DFT results

r²SCAN ΔSCF on HSE06 geometries predicts that an N atom (bonded to 2 Si at 1.73 to 1.74 Å and 1 Ga at 1.88 Å; 0.0 Å from the defect's centre; 1.1 Å into the amorphous Si3N4 from the interface at the Ga face (0001) of GaN) at an N dangling bond (backed by two Si and one Ga) (charge -1; 1.1 Å into the amorphous Si3N4 from the interface at the Ga face (0001) of GaN) in a stack of Si3N4 on the polar faces of GaN (remark: atoms' shifts narrowly missed their lab check; one small model of the interface; includes this model's interface dipole) has a core-level N 1s binding-energy shift (relative to the mean line inside the GaN without the defect) of -1.45 eV.
RPBE predicts that a single Ni adatom on Ag(110) (remark: the same calculation in r2SCAN+rVV10 missed its lab check on metal adatoms; the adatom is metastable, as it's lower once it enters or rearranges the surface) has an adsorption energy from the free atom (negative if bound) of -2.676 eV.